First-principles data

[LDA] D022 VAl3, (110) in-plane biaxial strain of -1%: atomic volume = 13.8 Å³/atom
[PET-OMat-S (machine-learned potential)] TiNi4Pt5 (P4/mmm): heat of formation = -0.28 eV/atom